DFT results

Q: What does PBEsol on rescaled r2SCAN geometries give for a free-standing 0.54 nm thick (010) film of PtSi in Pnma (3 monolayers, 300 K, transport along [100]) (remark: not checked against measurements)?
A: The ballistic conductance per unit width at E − EF = -0.2 eV is 4.71 G₀/nm, the ballistic conductance per unit width at E − EF = -0.1 eV is 4.06 G₀/nm, the ballistic conductance per unit width at E − EF = +0.1 eV is 3.53 G₀/nm and the ballistic conductance per unit width at E − EF = +0.2 eV is 3.68 G₀/nm.